Simulation summary

According to PBEsol+DMFT, a neutral native Ti interstitial (Ti_i) in cubic Ti4P3 [I-43d] (28-atom cell) has a max. long-lived d moment (PM state) of 0.151 μ_B and an instantaneous d-shell moment (maximum over sites) of 1.657 μ_B.
At the DFT (r2SCAN) level, Sb incorporated on the Sn sublattice (SbSn) in cubic SnTi3 [Pm-3m] (1 in 8) shows a mean density of states in a window of roughly ±0.4 eV centred on E_F of 1.341 states/eV per atom.
At the DFT (PBEsol) level, Ti incorporated on the La sublattice (TiLa) in A-type lanthanum sesquioxide (1 in 18) shows a ΔE_sub of 2.44 eV.
At the DFT (PBEsol) level, cubic ZnPdRhFe [F-43m] shows an a-axis lattice constant of 5.971 angstrom.
According to MACE-MPA-0 (machine-learned potential), tetragonal KRb4I5 [I4/mmm] has an atomic volume of 50.6 Å³ per atom.
At the PBEsol+SOC level, tetragonal MnMgRb2F6 [P4/mmm] (remark: not the ground state) shows a magnetic moment of 0.50 μB/atom.
At the DFT (r2SCAN) level, the cubic SnCr4S8 (001) surface [F-43m] (15.0 Å film) shows a mean density of states in a window of roughly ±0.2 eV centred on E_F of 0.183 states/eV per atom, a spin polarization around the Fermi energy of 89.95 % and a maximum local spin moment of 2.889 μ_B.
According to DFT (PBEsol), the neutral Ge vacancy (VGe) in cubic Mg8SiGe3 [Pm-3m] (24-atom cell) (remark: doubtful: the moment doesn't fit the electron count, so bands are partly filled on this k-mesh) has a total magnetization of the cell of 0.888 μ_B and a maximum local spin moment of 0.014 μ_B.
At the TASK level, the alpha-HGaO2 (010) surface [Pnma] (7.4 Å film) shows a CBM depth below vacuum of 2.42 eV.
According to DFT (PBEsol), monoclinic Mo8Ta3 [C2/m] has a bulk elastic modulus of 263 GPa.
At the WC level, Zn incorporated on the Cu sublattice (ZnCu) in orthorhombic Cu2CaO4 [Pmna] (1 in 8) (remark: doubtful) shows a calculated largest energy gap near the Fermi level of 0.342 eV.
At the DFT (PBEsol) level, Ba2AgSbO6 [I4/m] shows an atomic volume of 14.4 Å³ per atom.
According to SevenNet-0 (machine-learned potential), the (110) surface of Zr3Te [P4/mmm] (5.2 Å film) has a γ_surf of 0.90 J m-2.
According to r²SCAN+rVV10, Be incorporated on the Al sublattice (BeAl) (next to 2 As and 2 P) in tetragonal Al3InP2As2 [P-4m2] (1 in 12) has a calculated largest energy gap near the Fermi level of 1.371 eV and a calculated highest occupied to lowest unoccupied eigenvalue gap of 0.000 eV.
According to DFT (PBEsol), the (010) surface of La2NiGaSi2 [Imm2] (4.2 Å film) has a γ_surf of 1.40 J m-2.
At the hybrid DFT (HSE06) level, a (100)-cut slab of Fe4YGe2 (about 7 Å thick, with Pb for the outermost Ge) shows a calculated electronic band gap of 0.00 eV.